We ran r²SCAN+rVV10 on the reaction AlH* + F* + H2(g) → AlH2* + HF(g) at a top Al atom (originally bonded to 5 F) on amorphous AlF3 (1.39 nm² cell) (remark: not checked against measurements; a state may be metastable; one site of one small amorphous model) and found that its reaction energy of the ligand's uptake is 2.29 eV.